bare amorphous InGaZnO4, surface Zn atom (bonded to 3 O, and to N of the adsorbate; 1.1 Å below the adsorbate-free surface's top heavy atom) beside reacted ZrCp(NMe2)3 (split into C9H17N2Zr (on O and Zn) and C2H6N (on Ga)), coverage 0.86 per nm² by r²SCAN ΔSCF on r²SCAN+rVV10 geometries (remark: its lab check passed, but had no case like this; one small patch, and a learned potential made the glass; other products may be lower) => core-level Zn 2p3/2 binding-energy shift (relative to the substrate's own line) 0.33 eV, initial-state part of the Zn 2p3/2 shift (relative to the substrate's own line) 0.48 eV, final-state (screening) part of the Zn 2p3/2 shift (relative to the substrate's own line) -0.15 eV